Computed values

1. clean Ti(0001), C atom (in C4MoO4; bonded to O and Mo, and to 3 Ti of the surface; one of 3 alike) of reacted Mo(CO)6 (split into C4MoO4 (on Ti), C (on Ti), O (on Ti) and CO (on Ti)), coverage 0.84 per nm²: r2SCAN ΔSCF on r2SCAN+rVV10 geometries (remark: not checked against measurements; other products may be lower) C 1s core-level shift (work function of the adsorbate-free surface added) with respect to C bound to O and Mo in gaseous molybdenum hexacarbonyl -4.91 eV, initial-state part of the C 1s shift (relative to C bonded to O and Mo in gaseous hexacarbonylmolybdenum, after adding the adsorbate-free surface's work function) -1.49 eV, final-state (screening) part of the C 1s shift (relative to C bonded to O and Mo in gaseous hexacarbonylmolybdenum, after adding the adsorbate-free surface's work function) -3.42 eV
2. bare Mo(110), C atom (in C6H18N3Ti; bonded to 3 H and N; C-N 1.44 Å) of the adsorbed product of the step Ti(NMe2)4 → Ti(NMe2)3* + NMe2*, coverage 0.89 per nm²: r2SCAN ΔSCF on r2SCAN+rVV10 geometries (remark: not checked against measurements; the product may have lower forms; the hole is probably overscreened in this small cell) core-level C 1s binding-energy shift (relative to C bonded to 3 H and N in gaseous Ti(NMe2)4, a mean over 8 such atoms, after adding the adsorbate-free surface's work function) -0.52 eV, final-state (screening) part of the C 1s shift (relative to C bonded to 3 H and N in gaseous Ti(NMe2)4, a mean over 8 such atoms, after adding the adsorbate-free surface's work function) -1.82 eV
3. hydroxylated monoclinic HfO2(-111), with 2.3 terminal OH and 2.3 bridging OH per nm², C atom (in C10H24N3W; bonded to 3 H and N; one of 2 alike) of the adsorbed product of the step O-H* + W(NtBu)2(NMe2)2 → O-W(NtBu)2(NMe2)* + HNMe2, coverage 0.76 per nm²: PBEsol ΔSCF on r2SCAN+rVV10 geometries (remark: not checked against measurements; the product may have lower forms) C 1s core-level shift relative to C bonded to 3 H and N in gas-phase W(NtBu)2(NMe2)2 -0.90 eV
4. bare Cu2O(111), C atom (in CH3; bonded to 3 H, and to Cu of the surface) of reacted Hf(MeCp)2Me(OMe) (split into C13H17HfO (on O) and CH3 (on Cu)), coverage 0.81 per nm²: PBEsol ΔSCF on r2SCAN+rVV10 geometries (remark: not checked against measurements; another termination may be more stable; the surface is metastable, as it has a lower form; includes a rearrangement of the slab; other products may be lower) core-level C 1s binding-energy shift (relative to C bonded to 3 H and Hf in gaseous Hf(MeCp)2Me(OMe)) -0.26 eV
5. clean m-ZrO2(-111), C atom (bonded to O and Co; one of 5 alike) of intact adsorbed dicobalt hexacarbonyl tert-butylacetylene, coverage 0.75 per nm²: HSE06 ΔSCF on r2SCAN+rVV10 geometries (remark: not checked against measurements; at best metastable, as a reacted form is lower; less sure, as electrons probably drifted into a level that the hole pulls down) core-level C 1s binding-energy shift (relative to C bonded to O and Co in gaseous CCTBA, a mean over 6 such atoms) -1.21 eV
6. O-terminated TiN(111) (1 ML of O on the sites of the next N layer, with H on one third of the O atoms), C atom (in C2H6In; bonded to 3 H and In; one of 2 alike) of the adsorbed product of the step O-H* + InMe3 → O-InMe2* + CH4, coverage 1.08 per nm²: r2SCAN ΔSCF on r2SCAN+rVV10 geometries (remark: not checked against measurements; an idealized termination; the product may have lower forms; the hole is probably overscreened in this small cell) EB(C 1s) + Φ(adsorbate-free surface) − EB(C 1s, C bonded to 3 H and In in gas-phase InMe3) -1.43 eV, final-state (screening) part of the C 1s shift (relative to C bonded to 3 H and In in gaseous InMe3, after adding the adsorbate-free surface's work function) -1.47 eV
7. hydroxylated wurtzite ZnO(10-10) with 3.0 terminal OH, 3.0 bridging OH and 3.0 H2O per nm², C atom (in C9H21O3Ti; bonded to 3 H and C; one of 6 alike) of the adsorbed product of the step O-H* + Ti(OiPr)4 → O-Ti(OiPr)3* + iPrOH, coverage 0.75 per nm²: HSE06 ΔSCF on r2SCAN+rVV10 geometries (remark: not checked against measurements; the product may have lower forms) core-level C 1s binding-energy shift (relative to C bonded to 3 H and C in gaseous Ti(OiPr)4) -0.48 eV
8. clean W(110), C atom (in C8H21N2Si; bonded to 3 H and C; one of 3 alike) of reacted SiH2(NEt2)2 (split into C8H21N2Si (on W) and H (on W)), coverage 0.67 per nm²: RPBE ΔSCF on r2SCAN+rVV10 geometries (remark: not checked against measurements; other products may be lower; the hole is probably overscreened in this small cell; a charge-transfer final state, so the main line may lie higher) core-level C 1s binding-energy shift (relative to C bonded to 3 H and C in gaseous SiH2(NEt2)2, after adding the adsorbate-free surface's work function) 0.13 eV
9. Si0.5Ge0.5(100)-(2×1), with one Cl on each dimer atom, C atom (in C4H10AlO; bonded to H, O and 2 C) of reacted AlMe2(OiPr) (split into C4H10AlClO (with Cl from the slab, with no bond to the surface) and CH3 (on Ge)), coverage 0.82 per nm²: HSE06 ΔSCF on r2SCAN+rVV10 geometries (remark: not checked against measurements; one random arrangement of the alloy; other products may be lower) carbon 1s core-electron binding energy shift (ΔCEBE) relative to C bonded to H, O and 2 C in gaseous (CH3)2AlOCH(CH3)2 -0.67 eV
10. α-cristobalite SiO2(101) at a surface fluorine coverage of 4.9 nm⁻², C atom (in C9H17N2Zr; bonded to 3 H and N; one of 4 alike) of reacted ZrCp(NMe2)3 (split into C9H17FN2Zr (with F from the slab, with no bond to the surface) and C2H6N (on Si)), coverage 0.61 per nm²: r2SCAN ΔSCF on r2SCAN+rVV10 geometries (remark: not checked against measurements; other products may be lower) ΔBE(C 1s) relative to C bound to 3 H and N in CpZr(NMe2)3 vapor 0.44 eV, initial-state part of the C 1s shift (relative to C bonded to 3 H and N in gaseous ZrCp(NMe2)3) 0.87 eV, ΔEFS(C 1s) relative to C bonded to 3 H and N in gaseous CpZr(NMe2)3 -0.43 eV
11. bare zinc-blende ZnS(110), C atom (bonded to 2 O and C) of intact adsorbed acetic acid, coverage 0.82 per nm²: r2SCAN ΔSCF on r2SCAN+rVV10 geometries (remark: not checked against measurements; less sure, as electrons probably drifted into a level that the hole pulls down) C 1s core-level shift (CLS) from the line of C with bonds to 2 O and to C in gas-phase AcOH -0.87 eV, C 1s BE shift due to final-state effects (ref. C bound to 2 O and C in AcOH vapour) -2.41 eV
12. clean bixbyite In2O3(111) surface, C atom (bonded to 3 H and C; 2.3 Å above the adsorbate-free surface's top heavy atom; one of 3 alike) of intact adsorbed Hf(NEtMe)4, coverage 0.56 per nm²: r2SCAN ΔSCF on r2SCAN+rVV10 geometries (remark: not checked against measurements) BE(C 1s) − BE(C 1s of C bonded to 3 H and one C in Hf(NEtMe)4 gas) -0.23 eV, ΔEIS(C 1s) vs. C bonded to 3 H and C in gaseous Hf(NEtMe)4 0.85 eV, ΔEFS(C 1s) vs. C(3 H, C) in Hf(NEtMe)4(g) -1.08 eV
13. amorphous InGaZnO4 with a surface OH density of 6.9 nm⁻², C atom (in C2H7O3Sn; bonded to 3 H and O; one of 2 alike) of the adsorbed product of the step O-Sn(OMe)3* + H2O → O-Sn(OH)(OMe)2* + MeOH (earlier: Sn(OMe)4 monomer binds at O-H and loses OMe as MeOH), coverage 0.86 per nm²: r2SCAN ΔSCF on r2SCAN+rVV10 geometries (remark: not checked against measurements; one small patch, and a learned potential made the glass; the surface is metastable, as it has a lower form; the product may have lower forms) core-level C 1s binding-energy shift (relative to C bonded to 3 H and O in gaseous Sn(OMe)4) -1.11 eV, initial-state part of the C 1s shift (relative to C bonded to 3 H and O in gaseous Sn(OMe)4) 0.11 eV, final-state (screening) part of the C 1s shift (relative to C bonded to 3 H and O in gaseous Sn(OMe)4) -1.22 eV
14. clean Ru(0001), C atom (bonded to O and Cr, and to 3 Ru of the surface; one of 3 alike) of intact adsorbed Cr(CO)6, coverage 0.99 per nm²: RPBE ΔSCF on r2SCAN+rVV10 geometries (remark: not checked against measurements; at best metastable, as a reacted form is lower) C 1s BE shift (adsorbate-free surface WF added, ref. C bound to O and Cr in Cr(CO)6 gas) -3.11 eV
15. bare Si(100) p(2×2) surface with tilted dimers, C atom (in C8H21N2Si; bonded to 3 C and N; C-C 1.52 to 1.53 Å, C-N 1.53 Å) of reacted SiH2(NHtBu)2 (split into C8H21N2Si (on Si) and H (on Si)), coverage 0.42 per nm²: PBEsol ΔSCF on r2SCAN+rVV10 geometries (remark: not checked against measurements; other products may be lower) core-level C 1s binding-energy shift (relative to C bonded to N and 3 C in gaseous SiH2(NHtBu)2) 0.08 eV
16. pristine α-Al2O3(0001), C atom (in C2H6ClSi; bonded to 3 H and Si; C-Si 1.88 Å) of reacted SiMe2Cl2 (split into C2H6ClSi (on O) and Cl (on Al)), coverage 0.73 per nm²: HSE06 ΔSCF on r2SCAN+rVV10 geometries (remark: not checked against measurements; other products may be lower) core-level C 1s binding-energy shift (relative to C bonded to 3 H and Si in gaseous SiMe2Cl2) -1.00 eV